Simulation summary

## (110) surface of silicon with every outermost atom terminated by a single hydrogen atom, etch step (*Si)(*SiH)2Si• + NF3(g) → (*Si)(*SiH)2SiF + NF2(g) (the dangling bond taking F from NF3), supercell cross-section 1.25 nm²
rev-vdW-DF2//r2SCAN+rVV10 results
remark: not checked against measurements
energy change on adsorption of the intact reactant (negative if bound): -0.13 eV
ΔE_rxn with reactants and products at infinite separation: -3.02 eV
final-state energy relative to the separated reactants (products still adsorbed): -3.14 eV
E_des of the gaseous product: 0.12 eV

## outward diffusion of O at the Sc-terminated ScSi(010) surface, axes c < a < b, the most weakly bound atom of an adsorbed layer of 10.3 O atoms/nm² (6 per cell), with the others left on the surface, from its most stable site up to 2.15 Å deep to that on the surface
r2SCAN+rVV10 on rescaled rev-vdW-DF2 geometries results
remark: not checked against measurements; a whole plane shifted sideways, so it may depend on the slab's size; metastable, as a structure with another adatom moved lies lower; the saddle leads to a state with another adatom moved; not the effective barrier, as the route passes a lower minimum that would trap the atom
saddle-point energy relative to the initial site, ZPE not included: 0.16 eV

## α-cristobalite SiO2(101) with 4.9 Q³ silanols/nm², N atom (in a molecule with no bond to the surface; bonded to 2 C and W; accepting an H bond from O; one of 2 alike) of intact adsorbed W(NtBu)2(NMe2)2, surface coverage 0.61 nm⁻²
PBEsol ΔSCF on r2SCAN+rVV10 geometries results
remark: its lab check passed, but had no case like this
N 1s core-level binding energy (CLBE, from the surface's pre-adsorption vacuum level, aligned to one measured peak): 404.05 eV

## wurtzite aluminium nitride, (Sc(Al)–V(Al)) defect complex, charge 0, spin 3/2, about Cs symmetry, nucleus: N with 3 Al at 1.87 to 1.89 Å, with the most spin, mean of 2 alike
DD-PBE0 on HSE06 geometries results
a_iso(¹⁴N): 10.1 MHz
dipolar hyperfine coupling T of ¹⁴N (A∥ = A_iso + 2T): 11.5 MHz
CQ(¹⁴N): 5.02 MHz
spin-up minus spin-down electron count in the atom's Voronoi cell: 0.758 electrons

## vapor-phase conversion of RuCl4 into RuH(OH)Cl4 via H2O oxidative addition
ωB97X-V results
remark: a structure keeps a stray imaginary mode; spin-contaminated; a species has a lower, rearranged form; the path may end in a higher isomer of the product
Hirshfeld charge on Ru in the product: 0.54 e

## CH3F adsorbed on Al/Cu-terminated η2-CuAl(001) (axes b < c < a)
RPBE//rev-vdW-DF2 results
remark: the same calculation in rev-vdW-DF2 missed its lab check
binding energy to the surface (negative if bound): 0.02 eV
formation energy referenced to gas-phase CH4, HF and H2: 1.23 eV

## amorphous GeO2, reaction Ge-O + HCl → Ge-Cl + H-O of one molecule with one Ge-O bond, at one 1.75 Å bond picked as typical, with the attacked Ge bonded to 4 O, and the leaving O to 2 Ge at an angle of 126° to the bond, in the product
r2SCAN+rVV10 results
remark: a learned potential made the glass
net Bader charge of the germanium atom under attack: 2.38 e
QTAIM charge of the leaving O atom: -1.21 e
Bader charge of the chlorine from the molecule: -0.48 e
Bader charge on the transferred H atom: 0.64 e

## one Re atom on free-standing monolayer 1H-WS2 with O in place of one S of the upper face
RPBE on r2SCAN+rVV10 geometries results
remark: not checked against measurements; assumes that the spin changes freely; a lower state that displaces an atom of the sheet isn't counted
energy barrier for passing through the monolayer from its lowest-energy site: 3.86 eV

## β-gallia (C2/m), Mo(Ga), 6-fold O-coordinated Ga site, mean distance 2.00 Å, total magnetic moment 2 μB for q = +1 and 3 μB for q = 0
HISS + one-dimensional multiphonon theory with HSE06 coupling results
remark: other routes probably dominate; such values missed their lab check badly, and real capture can be far faster
direct nonradiative multiphonon electron capture cross section at T = 300 K, initial charge state +1: 6e-16 cm²

## AlN (wurtzite), Ca content 16.7% and Ti content 16.7% of cation sites, (0001) film, +3% biaxial strain, Al32Ca8Ti8N48 SQS cell, homogeneous polarization switching via the h-BN-like structure
LDA results
remark: the same calculation in r2SCAN+rVV10 missed its lab check; real films switch at far lower fields
intrinsic coercive field from max. dE/dP along the path, forward switching: 14.1 MV/cm
intrinsic coercive field from max. dE/dP along the path, backward switching: 12.9 MV/cm

## interstitial F at the coincidence interface of B20 CoSi(001) with TiN(001), area per solute 0.77 nm², supercell with 4:9 surface cells, rotation angle 0°, in-plane strains in TiN of -2.4% and -2.4%
r2SCAN results
remark: this method missed its lab check; an idealized interface, with no sites tried inside the TiN; r2SCAN probably overstates its magnetism; may not be fully relaxed; the host has moments that may be an artifact; the interface was relaxed in a higher electronic state
Rice-Wang ΔW_sep per solute, solute retained on the cleaved TiN surface (< 0 embrittling): -2.55 eV
ΔW_sep/A, solute on the TiN fracture surface: -0.53 J m-2

## wurtzite GaN (P63mc), Mn on Ga's site next to P on N's site, charge 0, spin 2, about C3v symmetry, nucleus: Ga with 4 N at 1.93 to 1.98 Å, 2.86 Å from the atom with the most spin, mean of 3 alike
PBEsol on HSE06 geometries results
remark: the sign means little, as η is near 1
e²qQ/h for ⁶⁹Ga: 7.52 MHz

## rhombohedral perovskite lanthanum aluminum oxide, Fe(Al), total magnetization (μB): 5 for q = 0, 4 for q = -1
HISS results
remark: such values missed their lab check
vertical PL energy, conduction band electron captured by the defect at q = 0: 1.07 eV
vertical optical ionization energy, electron to the conduction band, initial charge state -1: 3.25 eV
Eem for hole capture at q = -1 (vertical, if radiative): 2.90 eV
vertical hole photoionization energy of the defect in charge state 0: 5.09 eV

## fluorinated (-111) surface of monoclinic ZrO2 with 18.0 F atoms per nm², reaction Zr* + 4 F* + 4 CH3OH(g) → Zr vacancy + Zr(OCH3)4(g) + 4 HF(g) at a top Zr atom (originally bonded to 6 F; already out on the surface, 6.4 Å from its lattice site), with surface reconstruction, 1.33 nm² surface cell
rev-vdW-DF2//r2SCAN+rVV10 results
remark: r2SCAN+rVV10 missed its lab check on which materials etch; the surface has many rebuilt forms, and lower ones may exist; the surface is metastable, as it has a lower form
energy change of the overall reaction per etched atom: 3.82 eV

## C-type yttrium(III) oxide, (F(O)–Zr(Y)) defect complex, charge -1, spin 1/2, on the Y site with 6 O at a mean 2.28 Å, about C1 symmetry, nucleus: Y with 6 O at 2.24 to 2.39 Å, 3.77 Å from the atom with the most spin
HSE06 results
remark: hardly checked against measurements for such a metal; the orbital term is left out, and may be large; the isotropic part lacks core polarization
⁸⁹Y hyperfine A-tensor eigenvalue of smallest magnitude: -23.4 MHz
⁸⁹Y principal hyperfine coupling constant (intermediate in magnitude): -24.3 MHz
yttrium-89 principal hyperfine coupling of greatest magnitude: -32.9 MHz

## P42/nmc-phase Hf0.5Zr0.5O2 with 3.12% Ca cation substitution, charge-compensated by vacancies on 1.56% of O sites, plus uncompensated vacancies on another 1.56% of O sites, fully relaxed, single Zr16Hf15CaO62 SQS
r2SCAN+rVV10 results
Born effective charge Z* of Ca (average): 2.53 e
Born effective charge Z* of Hf (average): 5.31 e
Born effective charge Z* of Zr (average): 5.26 e
Born effective charge Z* of O (average): -2.68 e

## Ga-Zn-O in the amorphous phase (Ga:Zn at. ratio 5:1), Ga atom (neighbours O at 1.79, 1.79, 1.88 and 1.95 Å; nearest metal Ga at 2.62 Å; 2.44 Å from the defect) at an O vacancy (charge +2; the missing O was bonded to 2 Ga and 1 Zn; nearest metals Zn at 2.1 Å, Ga at 2.4 Å, Ga at 2.6 Å, Ga at 2.9 Å and Ga at 3.2 Å)
r2SCAN ΔSCF results
remark: not checked against measurements; a learned potential made the glass; without the cell's charged background, about 0.2 eV higher per unit of positive charge
Ga 2p core-level binding energy shift relative to the Ga average in the defect-free film: 0.62 eV

## CH2 adsorbed on Mo(110) precovered with 1.1 PhMe per nm², cell cross-section 1.75 nm^2
rev-vdW-DF2 results
remark: this method missed its lab check on clean surfaces
E_f (vs. CH4(g), H2(g)): 0.23 eV

## the transition state of the gas-phase protolysis BHCl2 + H2 → BH2Cl + HCl, singlet path
ωB97X-D3(BJ) results
length of the breaking B–Cl bond: 2.10 angstrom
Mayer bond order (MBO) of the B–Cl bond being broken: 0.66
breaking H–H bond length: 1.11 angstrom
Mayer bond index of the cleaving H–H bond: 0.29
B-H distance (forming bond): 1.28 angstrom
Mayer bond index for the forming B-H bond: 0.63

## cubic nickel (Fm-3m), vacancy-trapped sulfur, FM, with equilibrium vacancies, at 1 bar S2, compound formation neglected
PBEsol on rescaled RPBE geometries results
remark: not checked against measurements; beyond the dilute limit, so only a formal value
log10 of the equilibrium concentration of dissolved S in atoms per host atom at 100 °C: 6.1
log10 of the equilibrium concentration of dissolved S in atoms per host atom at 400 °C: 2.1
log10 of the equilibrium concentration of dissolved S in atoms per host atom at 800 °C: 0.3

## β-Si3N4(0001) terminated with 6.0 NH2 and 6.0 NH groups per nm², reaction N-H* + SiMe(OMe)3 → N-SiMe(OMe)2* + MeOH (first ligand exchange), slab area 1.50 nm² per cell
transition-state theory on HSE06-D3(BJ)//r2SCAN+rVV10 with a CCSD(T) cluster correction results
remark: r2SCAN+rVV10 missed its lab check on barriers; a higher saddle may lie on the way
log_10 k(100 °C) for barrier crossing by the adsorbed reactant (k in s⁻¹): -4.3
log_10 k(200 °C) for barrier crossing by the adsorbed reactant (k in s⁻¹): -1.0
log_10 k(300 °C) for barrier crossing by the adsorbed reactant (k in s⁻¹): 1.2
log_10 k(400 °C) for barrier crossing by the adsorbed reactant (k in s⁻¹): 2.7

## H-terminated Si0.5Ge0.5(100)-(2×1) (one H per dimer atom), C atom (in C2H2; bonded to H and C, and to Ge of the surface) of reacted C2H2 (inserted into a surface Ge-Si bond), surface coverage 0.82 nm⁻²
r2SCAN ΔSCF on r2SCAN+rVV10 geometries results
remark: not checked against measurements; one random arrangement of the alloy; other products may be lower
initial-state contribution to the C 1s core-level shift relative to C bonded to H and C in gaseous C2H2: 0.60 eV

## Mo3Si (Pm-3n), Pt migration by the interstitial mechanism
optB86b-vdW on r2SCAN geometries results
remark: not checked against measurements; a lower, disordered structure isn't counted
activation energy for migration in three dimensions: 1.38 eV
formation energy of the highest transition state for Pt migration, referenced to bulk Pt: 6.88 eV

## lone zirconium atom on a free-standing one-layer 1T-PtS2 membrane with two S vacancies, one in each face and as near each other as possible
HSE06+rVV10 on r2SCAN+rVV10 geometries results
remark: not checked against measurements; may not be converged; the empty opening is metastable; a trap on the path costs more to leave; leaving the opening costs more
through-plane migration barrier across the sheet from the landing site: 0.19 eV